Simulation summary

Formula, Case, Theory, Remark, Result
gaseous Ta(O)Me, name: methyloxotantalum, ωB97M-V//ωB97X-D3(BJ), spin-contaminated, ground-state multiplicity 1
amorphous gallium-zinc oxide (1:5 Ga:Zn), "O atom (neighbours Zn at 1.83 Å (which has 3 O), Zn at 1.89 Å (5 O), Zn at 1.94 Å (4 O); 3.22 Å from the defect) at an O vacancy (charge +2; the missing O was bonded to 4 Zn; nearest metals Zn at 2.3 Å, Zn at 2.7 Å, Zn at 2.8 Å, Zn at 3.4 Å and Zn at 3.7 Å)", r²SCAN, such values missed their lab check; a learned potential made the glass, oxygen-17 quadrupolar coupling C_Q 3.60 MHz; electric field gradient asymmetry parameter 0.63
an antiparallel bilayer of WSi2N4 on MoSi2N4 in AbBcBbA CbBaBbC stacking, "sites lettered from the bottom, anions in capitals, strained to a common lattice", rev-vdW-DF2, not checked against measurements; sensitive to the choice of valence shells, energy relative to AbBcBbA BaAcAaB stacking 38.57 meV per unit cell; van der Waals gap (distance between facing atomic planes) 3.120 Å
5-atom Co nanocluster on adsorbate-free beta-Si3N4(0001), "most stable configuration found, no reaction with the surface", rev-vdW-DF2, "the same calculation in r2SCAN+rVV10 missed its lab check; an atom lies within the surface; the surface is metastable, as it has a lower form", "adatom detachment energy (one atom, final state an isolated adatom) -0.49 eV"
Ru(Me-amd)(CO)2 adsorbed on Ru(10-11), "Me-amd: N,N'-dimethylacetamidinate", rev-vdW-DF2, -, ruthenium–carbon bond length in the adsorbate 2.06 Å; carbon–oxygen bond length in the adsorbate 1.19 Å
amorphous HfO2 with 6.7 OH per nm², "reaction O-H* + Hf(MeCp)2Me(OMe) → O-Hf(MeCp)2(OMe)* + CH4 (Hf(MeCp)2Me(OMe) = methoxo(methyl)bis(methylcyclopentadienyl)hafnium), 1.19 nm² cell", r²SCAN+rVV10, one patch of a glass that a learned potential made, partial charge of the reacting O atom at the transition state from Bader analysis -1.30 e; partial charge of the reacting H atom at the transition state from Bader analysis 0.48 e; partial charge of the reacting Hf atom at the transition state from Bader analysis 2.37 e; partial charge of the reacting C atom at the transition state from Bader analysis -0.43 e
the reaction C2H2* → CHC* + H* on Si-terminated tetragonal MoSi2(112), -, harmonic transition-state theory on RPBE//rev-vdW-DF2, -, "log10 kf(200 °C) in s⁻¹ 4.1; log10 kf(300 °C) in s⁻¹ 5.8; log10 kf(400 °C) in s⁻¹ 6.9; log10 kb (s⁻¹ per site, unit coverages) at 300 °C 2.7; common logarithm of the reaction probability per molecule striking the surface from the gas at 300 °C 0.0"
gas-phase dissociative ionization e⁻ + MoMeF4 → MoF4 + CH3⁺ + 2 e⁻, -, ωB97M-V//ωB97X-D3(BJ), not checked against measurements, thermodynamic threshold energy at 0 K 11.56 eV
C2H5(a) → CH3(a) + CH2(a) on the molybdenum (110) surface, -, RPBE//rev-vdW-DF2, -, "forward barrier Ea,fwd, referenced to the adsorbed reactant 1.26 eV"
substitutional C at the Si site 4.9 Å below the Ni/Si-terminated NiSi(111) surface, unit cell with b < a < c, BEEF-vdW on rescaled rev-vdW-DF2 geometries, the same calculation in rev-vdW-DF2 missed its lab check on pure metals, formation energy of substitutional C at the Si site with respect to CH4(g) − 2 H2(g) and Si(s) 4.40 eV
Ru dissolved interstitially in amorphous silicon nitride SiN:H with 20% H, "q = -1 e, Fermi level in mid-gap, arithmetic mean over the global-minimum sites of the cells", DD-PBE0 on r²SCAN geometries, not checked against measurements; the glass is a bond-switching model; the glass settled further in some cells, solution energy (atomic Ru reference) -2.97 eV
clean AlN (10-10), "reaction Sc (adatom) + Al (top layer) → Sc (top layer) + Al (adatom) (an adatom's exchange into the top layer), 1.23 nm² simulation cell", rev-vdW-DF2//r²SCAN+rVV10, not checked against measurements, "energy of reaction -0.34 eV; E_rxn to the product, at the best site located -0.44 eV"
gaseous NbCl2⁺, "triplet, cation of: niobium dichloride", ωB97X-D3(BJ), -, Nb(center)–Cl(ligand) distance 2.195 Å; angle Cl-Nb-Cl 121 degrees
pair of neutral Cl and Zn atoms in vacuum, "lowest electronic state found, relative to the separated-atom limit", scalar-relativistic Hartree-Fock, not checked against measurements, pair interaction energy at an interatomic distance of 1.8 Å -0.386 eV; pair interaction energy at an interatomic distance of 2 Å -1.676 eV
the gas-phase dissociative electron attachment e⁻ + AsF4 → AsF3⁻ + F, -, ωB97M-V//ωB97X-D3(BJ), not checked against measurements, thermodynamic threshold energy at 0 K 0.78 eV
In-Y co-doped wurtzite AlN with 16.7% In and 16.7% Y on the cation sites, "0 GPa, Al32In8Y8N48 quasirandom supercell, single configuration", r²SCAN, -, "ε11^S (static, ⊥ c) 9.77; ε33^S (static) 11.77"